{"compound": "D019 Ni3Sn", "system": "(10-10) surface, 9.1 Å thick", "method": "HSE03", "density of states within about 0.2 eV of the Fermi energy [states/eV per atom]": 0.550}
{"compound": "Y6As5Bi", "space_group": "C2/m, #12", "system": "(010) surface, 18.6 Å thick", "method": "DFT-PBEsol", "density of states within about 0.2 eV of the Fermi energy [states/eV per atom]": 0.190}